Simulation summary

r²SCAN predicts that an O atom (bonded to 3 Ga; 3.59 Å from the defect) at interstitial H (charge -1; as H on metal; nearest metals Ga at 1.6 Å, Ga at 1.7 Å, Ga at 2.5 Å, Ga at 2.6 Å and Ga at 3.2 Å) in amorphous Ga2O3 (remark: such values missed their lab check; a learned potential made the glass; usually not the lowest form at this charge) has a nuclear quadrupole coupling constant C_Q of ¹⁷O of 5.04 MHz and an EFG asymmetry parameter η of 0.61. LAK on r2SCAN geometries predicts that an O atom (bonded to 2 In and 2 Zn; 3.00 Å from the defect) at an O vacancy holding two H (charge +2; as one H on metal and a hydroxyl; the missing O was bonded to 1 In and 3 Zn; nearest metals Zn at 1.9 Å, Zn at 2.0 Å, Zn at 2.4 Å, In at 2.6 Å and Ga at 3.1 Å) in a-InGaZnO (In:Ga:Zn = 1:1:4) (remark: such values missed their lab check; a learned potential made the glass) has a nuclear quadrupole coupling constant C_Q of ¹⁷O of 3.33 MHz. r²SCAN predicts that an O atom (bonded to 1 In, 2 Ga and 1 Zn at 1.97 to 2.20 Å) in amorphous InGaZnO4 (defect-free, quenched sample 3) (remark: such values missed their lab check; a learned potential made the glass) has a nuclear quadrupole coupling constant C_Q of ¹⁷O of 1.93 MHz and an EFG asymmetry parameter η of 0.80. r²SCAN predicts that an O atom (of a hydroxyl; neighbours In at 2.19 Å (which has 7 O), In at 2.29 Å (4 O), In at 2.43 Å (5 O); H at 1.000 Å; 1.0 Å from the defect) at interstitial H (charge -1; as a hydroxyl; nearest metals In at 2.5 Å, Zn at 2.6 Å, In at 2.7 Å, In at 2.9 Å and In at 2.9 Å) in amorphous InZnO_x (In/Zn = 2/1) (remark: such values missed their lab check; a learned potential made the glass; it may ionize in a larger cell; metals trap two of the electrons, and in HSE06 such forms are almost never as stable as charge +1; includes a lasting rearrangement of the glass) has a nuclear quadrupole coupling constant C_Q of ¹⁷O of -4.54 MHz and an EFG asymmetry parameter η of 0.27. HSE06 on r2SCAN geometries gives an O atom (neighbours Zn at 1.98 Å (which has 4 O), Zn at 2.03 Å (4 O), In at 2.15 Å (5 O), In at 2.28 Å (4 O); 2.82 Å from the defect) at an O vacancy (charge 0; the missing O was bonded to 2 In and 2 Zn; nearest metals In at 2.1 Å, Zn at 2.1 Å, Zn at 2.6 Å, In at 3.2 Å and In at 3.5 Å) in amorphous In-Ga-Zn oxide (In:Ga:Zn = 4:2:3) (remark: such values missed their lab check; a learned potential made the glass; it may ionize in a larger cell; includes a lasting rearrangement of the glass) a nuclear quadrupole coupling constant C_Q of ¹⁷O of 3.30 MHz and an EFG asymmetry parameter η of 0.66. HSE06 on r2SCAN geometries gives an O atom (bonded to 4 Zn at 1.88 to 2.06 Å) in amorphous GaZnO_x (Ga/Zn = 1/5) (defect-free, quenched sample 1) (remark: such values missed their lab check; a learned potential made the glass; the sign means little, as η is near 1) a nuclear quadrupole coupling constant C_Q of ¹⁷O of 2.36 MHz. HSE06 on r2SCAN geometries predicts that an O atom (bonded to 1 In and 3 Zn; to 1 In and 4 Zn without the defect; 3.29 Å from the defect) at an O vacancy holding two H (charge 0; as two H on metals; the missing O was bonded to 1 In and 3 Zn; nearest metals Zn at 1.9 Å, Zn at 2.1 Å, Zn at 2.2 Å, In at 2.3 Å and Zn at 3.0 Å) in amorphous InZnO_x (In/Zn = 1/3) (remark: such values missed their lab check; a learned potential made the glass) has a nuclear quadrupole coupling constant C_Q of ¹⁷O of 1.96 MHz. r²SCAN gives an O atom (bonded to 2 In and 1 Ga; 3.03 Å from the defect) at interstitial H (charge +1; as a hydroxyl; nearest metals Ga at 2.5 Å, In at 2.7 Å, Zn at 2.7 Å, In at 2.9 Å and Ga at 2.9 Å) in amorphous In-Ga-Zn oxide (In:Ga:Zn = 1:2:1) (remark: such values missed their lab check; a learned potential made the glass) a nuclear quadrupole coupling constant C_Q of ¹⁷O of 3.68 MHz and an EFG asymmetry parameter η of 0.22. LAK on r2SCAN geometries predicts that an O atom (bonded to 1 In, 1 Ga and 1 Zn; 2.69 Å from the defect) at interstitial H (charge +1; as a hydroxyl; nearest metals Zn at 2.4 Å, In at 2.6 Å, Zn at 2.6 Å, Ga at 2.7 Å and In at 2.8 Å) in a-InGaZnO (In:Ga:Zn = 2:1:1) (remark: such values missed their lab check; a learned potential made the glass; includes a lasting rearrangement of the glass) has a nuclear quadrupole coupling constant C_Q of ¹⁷O of 5.13 MHz. LAK on r2SCAN geometries predicts that an O atom (bonded to 4 In at 2.14 to 2.28 Å) in a-InGaZnO (In:Ga:Zn = 2:1:2) (defect-free, quenched sample 4) (remark: such values missed their lab check; a learned potential made the glass) has a nuclear quadrupole coupling constant C_Q of ¹⁷O of -1.75 MHz. LAK on r2SCAN geometries predicts that an O atom (bonded to 2 Ga and 1 Zn at 1.82 to 2.01 Å) in a-InGaZnO (In:Ga:Zn = 1:4:1) (defect-free, quenched sample 2) (remark: such values missed their lab check; a learned potential made the glass) has a nuclear quadrupole coupling constant C_Q of ¹⁷O of 4.68 MHz. LAK on r2SCAN geometries gives an O atom (bonded to 3 In and 1 Zn; 3.27 Å from the defect) at interstitial H (charge -1; as a hydroxyl; nearest metals In at 2.6 Å, Zn at 2.6 Å, In at 2.6 Å, Zn at 2.7 Å and In at 2.9 Å) in amorphous InZnO_x (In/Zn = 1/1) (remark: such values missed their lab check; a learned potential made the glass; it may ionize in a larger cell; metals trap two of the electrons, and in HSE06 such forms are almost never as stable as charge +1) a nuclear quadrupole coupling constant C_Q of ¹⁷O of -1.51 MHz. LAK on r2SCAN geometries predicts that an O atom (bonded to 4 In; 2.92 Å from the defect) at an O vacancy holding one H (charge -1; as H on metal; the missing O was bonded to 3 In and 1 Zn; nearest metals Ga at 1.7 Å, In at 1.7 Å, In at 2.5 Å, In at 2.9 Å and Zn at 3.2 Å) in a-InGaZnO (In:Ga:Zn = 4:1:1) (remark: such values missed their lab check; a learned potential made the glass; metals trap two of the electrons, and in HSE06 such forms are almost never as stable as charge +1) has a nuclear quadrupole coupling constant C_Q of ¹⁷O of 1.69 MHz. LAK on r2SCAN geometries predicts that an O atom (bonded to 2 In, 1 Ga and 1 Zn at 1.90 to 2.15 Å) in a-InGaZnO (In:Ga:Zn = 3:1:2) (defect-free, quenched sample 3) (remark: such values missed their lab check; a learned potential made the glass) has a nuclear quadrupole coupling constant C_Q of ¹⁷O of 1.34 MHz. HSE06 on r2SCAN geometries gives an O atom (bonded to 1 In and 3 Ga; 2.96 Å from the defect) at interstitial H (charge -1; as a hydroxyl; nearest metals Ga at 2.5 Å, In at 2.5 Å, Ga at 2.5 Å, Ga at 2.8 Å and In at 2.9 Å) in amorphous InGaO_x (In/Ga = 1/5) (remark: such values missed their lab check; a learned potential made the glass; metals trap two of the electrons, and in HSE06 such forms are almost never as stable as charge +1) a nuclear quadrupole coupling constant C_Q of ¹⁷O of -2.30 MHz. r²SCAN gives an O atom (of a hydroxyl; neighbours Ga at 1.85 Å (which has 4 O), Zn at 2.18 Å (5 O); H at 0.972 Å; 0.97 Å from the defect) at interstitial H (charge +1; as a hydroxyl; nearest metals Ga at 2.4 Å, Zn at 2.5 Å, Ga at 3.1 Å, In at 3.2 Å and Zn at 3.7 Å) in a-InGaZnO (In:Ga:Zn = 3:2:1) (remark: such values missed their lab check; a learned potential made the glass; the sign means little, as η is near 1) a nuclear quadrupole coupling constant C_Q of ¹⁷O of -6.64 MHz and an EFG asymmetry parameter η of 0.91. r²SCAN predicts that an O atom (bonded to 2 Ga and 1 Zn; 3.27 Å from the defect) at an O vacancy (charge 0; the missing O was bonded to 2 Ga and 2 Zn; nearest metals Zn at 1.7 Å, Ga at 1.8 Å, Ga at 1.8 Å, Zn at 2.6 Å and Zn at 3.1 Å) in amorphous GaZnO_x (Ga/Zn = 1/1) (remark: such values missed their lab check; a learned potential made the glass; the sign means little, as η is near 1) has a nuclear quadrupole coupling constant C_Q of ¹⁷O of -4.59 MHz and an EFG asymmetry parameter η of 0.91. HSE06 on r2SCAN geometries predicts that an O atom (of a hydroxyl; neighbours In at 2.21 Å (which has 6 O), In at 2.25 Å (5 O), In at 2.37 Å (6 O); H at 1.000 Å; 1.0 Å from the defect) at interstitial H (charge +1; as a hydroxyl; nearest metals Zn at 2.3 Å, In at 2.6 Å, In at 2.7 Å, In at 2.8 Å and In at 2.9 Å) in amorphous In-Ga-Zn oxide (In:Ga:Zn = 5:1:3) (remark: such values missed their lab check; a learned potential made the glass) has a nuclear quadrupole coupling constant C_Q of ¹⁷O of -4.05 MHz and an EFG asymmetry parameter η of 0.26. r²SCAN predicts that an O atom (bonded to 1 In and 2 Ga; 3.16 Å from the defect) at an O vacancy (charge +2; the missing O was bonded to 1 In and 2 Ga; nearest metals Ga at 1.9 Å, In at 2.5 Å, Ga at 2.7 Å, In at 3.4 Å and Ga at 3.5 Å) in amorphous InGaO_x (In/Ga = 1/1) (remark: such values missed their lab check; a learned potential made the glass; includes a lasting rearrangement of the glass) has a nuclear quadrupole coupling constant C_Q of ¹⁷O of 4.25 MHz and an EFG asymmetry parameter η of 0.65. HSE06 on r2SCAN geometries gives an O atom (bonded to 3 In and 1 Zn; 3.68 Å from the defect) at an O vacancy (charge +2; the missing O was bonded to 2 In and 2 Zn; nearest metals Zn at 2.2 Å, In at 2.4 Å, In at 2.5 Å, Zn at 2.7 Å and Ga at 3.4 Å) in a-InGaZnO (In:Ga:Zn = 3:1:1) (remark: such values missed their lab check; a learned potential made the glass) a nuclear quadrupole coupling constant C_Q of ¹⁷O of -3.30 MHz. LAK on r2SCAN geometries gives an O atom (bonded to 1 In, 1 Ga and 1 Zn at 1.85 to 2.12 Å) in a-InGaZnO (In:Ga:Zn = 2:1:3) (defect-free, quenched sample 1) (remark: such values missed their lab check; a learned potential made the glass) a nuclear quadrupole coupling constant C_Q of ¹⁷O of 4.10 MHz. r²SCAN gives an O atom (bonded to 3 In; 2.52 Å from the defect) at interstitial H (charge -1; as a hydroxyl; nearest metals In at 2.2 Å, In at 2.4 Å, In at 2.5 Å, In at 3.0 Å and In at 3.4 Å) in In2O3 in the amorphous state (remark: such values missed their lab check; a learned potential made the glass; it may ionize in a larger cell; metals trap two of the electrons, and in HSE06 such forms are almost never as stable as charge +1) a nuclear quadrupole coupling constant C_Q of ¹⁷O of 4.22 MHz and an EFG asymmetry parameter η of 0.70. LAK on r2SCAN geometries gives an O atom (bonded to 3 Ga; 3.55 Å from the defect) at an O vacancy holding one H (charge +1; as H on metal; the missing O was bonded to 3 Ga; nearest metals Ga at 1.8 Å, Ga at 2.2 Å, Ga at 2.4 Å, Ga at 3.3 Å and Ga at 3.5 Å) in amorphous GaZnO_x (Ga/Zn = 5/1) (remark: such values missed their lab check; a learned potential made the glass) a nuclear quadrupole coupling constant C_Q of ¹⁷O of 5.24 MHz. LAK on r2SCAN geometries predicts that an O atom (of a hydroxyl; neighbours Zn at 2.03 Å (which has 4 O), In at 2.29 Å (5 O); H at 0.988 Å; 0.99 Å from the defect) at interstitial H (charge -1; as a hydroxyl; nearest metals In at 2.6 Å, Zn at 2.6 Å, In at 2.7 Å, Zn at 2.7 Å and In at 2.8 Å) in a-InGaZnO (In:Ga:Zn = 5:1:6) (remark: such values missed their lab check; a learned potential made the glass; the structure isn't a minimum in HSE06; it may ionize in a larger cell; metals trap two of the electrons, and in HSE06 such forms are almost never as stable as charge +1) has a nuclear quadrupole coupling constant C_Q of ¹⁷O of -5.71 MHz and an EFG asymmetry parameter η of 0.46.